Calculated properties

InSe3Sn2 [#71] by r2SCAN+rVV10 → bulk modulus 57 GPa
AlFe6Si5 [#71] by DFT (r2SCAN) → bulk modulus 268 GPa
Cu9Mg2Yb [#194] by DFT (r2SCAN) → bulk modulus 108 GPa
Fr3PdH5 [P4/mbm] by DFT (r2SCAN) → bulk modulus 13 GPa
Mg11PtSr [#12] by DFT (r2SCAN) → bulk modulus 43 GPa
AgBa2GaN [#11] by r2SCAN+rVV10 → bulk modulus 31 GPa
Bi4MgO8 [P-1] by DFT (r2SCAN) → bulk modulus 88 GPa
Sc2Zr [#12] by DFT (r2SCAN) → bulk modulus 68 GPa
AlMgS4Ti [#74] by DFT (r2SCAN) → bulk modulus 84 GPa
CoNiSc3 [#59] by DFT (r2SCAN) → bulk modulus 91 GPa
LiBr·H2O [#63] by DFT (r2SCAN) → bulk modulus 26 GPa
CrGeNO [#26] by DFT (r2SCAN) → bulk modulus 42 GPa
Ca2CuGe4Rh3 [#115] by DFT (r2SCAN) → bulk modulus 115 GPa
Ba2GaS5Sb [#62] by r2SCAN+rVV10 → bulk modulus 34 GPa
AgInSnS4 [Imma] by DFT (r2SCAN) → bulk modulus 70 GPa
CrMo5V4 [#123] by DFT (r2SCAN) → bulk modulus 245 GPa
CaCo6P4 [#187] by DFT (r2SCAN) → bulk modulus 190 GPa
CdCsPbRb [#11] by DFT (r2SCAN) → bulk modulus 12 GPa
IrNi2PdSi2 [#99] by DFT (r2SCAN) → bulk modulus 235 GPa
TaNbCu2Al2 [Amm2] by DFT (r2SCAN) → bulk modulus 177 GPa
Ge2MgRh2Y [#164] by DFT (r2SCAN) → bulk modulus 116 GPa
CuMg3Rh2Y3 [#189] by DFT (r2SCAN) → bulk modulus 78 GPa
O9P2SnSr2 [#15] by DFT (r2SCAN) → bulk modulus 105 GPa
SnTiV2 [#131] by DFT (r2SCAN) → bulk modulus 114 GPa
Y4CoGa3 [Pmm2] by DFT (r2SCAN) → bulk modulus 68 GPa
fluorite EuF2 by DFT (r2SCAN) → bulk modulus 77 GPa [observed: bulk modulus = 64.4 GPa (fluorite, single crystal, 300 K, adiabatic, from single-crystal constants, ultrasonic pulse)]
B2Ta2V [#127] by DFT (r2SCAN) → bulk modulus 278 GPa
AgBaZn [#187] by DFT (r2SCAN) → bulk modulus 34 GPa
CaInO8P2 [#12] by DFT (r2SCAN) → bulk modulus 71 GPa
Ba3Fe2O9Ru [#164] by r2SCAN+U → bulk modulus 142 GPa
Ge2NiRh [#26] by DFT (r2SCAN) → bulk modulus 162 GPa
K2O9Si4 [#2] by DFT (r2SCAN) → bulk modulus 24 GPa